DFT results

At the transition-state theory on HSE06-D3(BJ)//r2SCAN+rVV10 with a ωB97M-V cluster correction level, the reaction SiHCl3(g) → SiHCl2* + Cl* (dissociative adsorption) at two bonded surface atoms (bare Si and bare Si) on otherwise H-terminated Si(110) (1.25 nm² surface cell) (remark: r2SCAN+rVV10 missed its lab check on barriers) shows a log10 of the reaction rate per free site in s⁻¹ from the gas at 1 Torr and 400 °C of 2.3, a log10 of the reaction rate per free site in s⁻¹ from the gas at 1 Torr and 600 °C of 2.1, a log10 of the reaction rate per free site in s⁻¹ from the gas at 1 Torr and 800 °C of 2.0, a log10 of the reaction rate per free site in s⁻¹ from the gas at 1 Torr and 1000 °C of 1.9, a lg(k/s⁻¹), adsorbed state → TS, at 400 °C of 10.0 and a lg(k/s⁻¹), adsorbed state → TS, at 600 °C of 10.4.

At the transition-state theory on HSE06-D3(BJ)//r2SCAN+rVV10 with a ωB97M-V cluster correction level, the reaction GeCl2(g) + Cl* → GeCl3* (insertion in a surface bond) at a surface Ge atom next to Si on Cl:Si(001)-2×1 (2.36 nm² supercell) (remark: not checked against measurements) shows a log10 of the reaction rate per free site (s⁻¹) from the gas phase at 1 Torr and 400 °C of -2.9, a log10 of the reaction rate per free site (s⁻¹) from the gas phase at 1 Torr and 600 °C of -2.0, a log10 of the reaction rate per free site (s⁻¹) from the gas phase at 1 Torr and 800 °C of -1.3, a log10 of the reaction rate per free site (s⁻¹) from the gas phase at 1 Torr and 1000 °C of -0.8, a log10(k_f/s⁻¹) at 400 °C starting from the adsorbed pre-reaction complex of 5.2 and a log10(k_f/s⁻¹) at 600 °C starting from the adsorbed pre-reaction complex of 6.7.

According to transition-state theory on HSE06-D3(BJ)//r2SCAN+rVV10 with a ωB97M-V cluster correction, the etch step (*O)3SiF + MeOH(g) → (*O)2SiF(OCH3) + *OH (MeOH breaking the Si-O back bond) on α-cristobalite SiO2(101) at a single-silanol coverage of 4.9 groups/nm² (1.63 nm² surface cell) (remark: r2SCAN+rVV10 missed its lab check on barriers; a higher saddle may lie on the way) has a log10 of the reaction rate per free site in s⁻¹ from the gas phase at 1 Torr and 250 °C of -7.4, a log10 of the reaction rate per free site in s⁻¹ from the gas phase at 1 Torr and 600 °C of -3.7, a log₁₀[k(25 °C)/s⁻¹] for reaction from the adsorbed complex of -14.1, a log₁₀[k(250 °C)/s⁻¹] for reaction from the adsorbed complex of -2.8 and a log₁₀[k(600 °C)/s⁻¹] for reaction from the adsorbed complex of 3.1.

At the transition-state theory on ωB97M-V//r2SCAN+rVV10 level, the ligand transfer F* + SiCl2(CH3)2 → Cl* + SiFCl(CH3)2, which hands Cl to the added Hf atom (originally bonded to 6 F) on HfF4(100) with one added HfF4 unit (1.52 nm² cell) (remark: r2SCAN+rVV10 missed its lab check on barriers) shows a log10 of the reaction rate per free site (s⁻¹) from the gas at 1 Torr and 150 °C of -0.7, a log10 of the reaction rate per free site (s⁻¹) from the gas at 1 Torr and 250 °C of -0.6, a log10 of the reaction rate per free site (s⁻¹) from the gas at 1 Torr and 350 °C of -0.5, a log10 of the rate coefficient in s⁻¹ for crossing the activation barrier from the adsorbed state, 150 °C of 4.4, a log10 of the rate coefficient in s⁻¹ for crossing the activation barrier from the adsorbed state, 250 °C of 5.8 and a log10 of the rate coefficient in s⁻¹ for crossing the activation barrier from the adsorbed state, 350 °C of 6.8.

According to transition-state theory on HSE06-D3(BJ)//r2SCAN+rVV10 with a ωB97M-V cluster correction, the etch step (*Ge)GeF3 + H2O(g) → *GeH + GeF3(OH)(g) (H2O breaking the last Ge-Ge back bond; once the site has reacted with 2 HF) on hydrogen-passivated Ge(100)-2×1 surface with one hydrogen atom on each dimer atom (1.28 nm² surface cell) (remark: r2SCAN+rVV10 missed its lab check on barriers) has a log10 of the reaction rate per free site in s⁻¹ from the gas phase at 1 Torr and 25 °C of -32.8, a log10 of the reaction rate per free site in s⁻¹ from the gas phase at 1 Torr and 250 °C of -17.8, a log10 of the reaction rate per free site in s⁻¹ from the gas phase at 1 Torr and 600 °C of -9.7, a log₁₀[k(25 °C)/s⁻¹] for reaction from the adsorbed complex of -27.6, a log₁₀[k(250 °C)/s⁻¹] for reaction from the adsorbed complex of -10.9 and a log₁₀[k(600 °C)/s⁻¹] for reaction from the adsorbed complex of -2.0.

At the transition-state theory on RPBE//r2SCAN+rVV10 level, the reaction N-AlMe2* + H → N-AlMe(CH2)* + H2 (hydrogen abstraction by a radical; following N-H* + AlMe3 → N-AlMe2* + CH4; the grafted Al is bonded to one N and one NH2 of the surface) on AlN(10-10), with one NH2 on each top Al and one H on each top N (0.93 nm² cell) (remark: not checked against measurements) shows a log10 of the reaction rate per free site (s⁻¹) from the gas phase at 1 Torr and 100 °C of 3.8, a log10 of the reaction rate per free site (s⁻¹) from the gas phase at 1 Torr and 200 °C of 4.1, a log10 of the reaction rate per free site (s⁻¹) from the gas phase at 1 Torr and 300 °C of 4.3 and a log10 of the reaction rate per free site (s⁻¹) from the gas phase at 1 Torr and 400 °C of 4.4.

According to transition-state theory on ωB97M-V//r2SCAN+rVV10 with a CCSD(T) cluster correction, the reaction H2(g) + Cl* → H* + HCl(g) (exchange with a surface group; the two bonds swap partners) at a surface Si atom on 4H-SiC(0001), otherwise H-terminated (H on an adjacent Si, 0.98 nm² surface cell) (remark: not checked against measurements) has a log10 of the reaction rate per free site in s⁻¹ from the gas at 1 Torr and 1100 °C of -6.4, a log10 of the reaction rate per free site in s⁻¹ from the gas at 1 Torr and 1350 °C of -4.7 and a log10 of the reaction rate per free site in s⁻¹ from the gas at 1 Torr and 1600 °C of -3.5.